Computed values

DFT-PBEsol predicts that tetragonal CdSiN2 (space group No. 122) (at 5 GPa) has a lowest optical phonon at the zone centre (negative if imaginary) of 128.4 cm⁻¹, a mean electronic relative permittivity of 5.723, a long-wavelength refractive index (mean over directions) of 2.392 and a birefringence (extraordinary less ordinary index) of -0.068. DFT (r2SCAN) gives monoclinic ordered Ge0.625Si0.375 (space group No. 8) (-1% biaxial strain in the (010) plane) an energy relative to the unstrained cell of 2.638 meV/atom and a mean in-plane stress, positive in tension of -1.975 GPa. DFT (r2SCAN) predicts that monoclinic TaS (space group No. 8) has a volume of 16.4 Å³ per atom. DFT (LDA) gives orthorhombic CaMg3O4 (space group No. 65) a volume of 10.1 Å³ per atom. AM05 predicts that Mg4LaAg (space group P4/mmm) has a computed band gap of 0.00 eV. hybrid DFT (HSE06) predicts that cubic FeSi2 (space group No. 225) (+1% biaxial strain in the (111) plane, other dimensions held) has a density of states within about 0.2 eV of the Fermi level of 0.686 states/eV per atom, a mean Fermi velocity of 5.339 10⁵ m/s, an energy relative to the unstrained cell of 3.085 meV/atom and a mean in-plane stress, positive in tension of 3.828 GPa. mBJ gives dolomite-type BaB2SnO6 a computed band gap of 5.58 eV. DFT (r2SCAN) predicts that α-Ti (+4.5% shear strain between [11-20] and [1-100]) has a density of states within about 0.2 eV of the Fermi level of 1.006 states/eV per atom, a mean Fermi velocity of 2.997 10⁵ m/s, an energy relative to the unstrained cell of 6.024 meV/atom and a shear stress of 2.257 GPa. r2SCAN+rVV10 predicts that triclinic Cs2Mg3Zr2S8 (space group No. 2) has a formation energy of -1.72 eV per atom. EAM (force field) predicts that tetragonal Co2NiPt2Cu (space group No. 139) has a bulk modulus of 192 GPa. DFT (r2SCAN) predicts that tetragonal LiLa2AuO2Se2 (space group No. 115) (remark: without LO-TO splitting) has a highest zone-center phonon of 440 cm⁻¹. PET-OMat-S (machine-learned potential) predicts that AlBiS2 (space group P2/c) has a lowest optical phonon at the zone centre (negative if imaginary) of 29.34 cm⁻¹.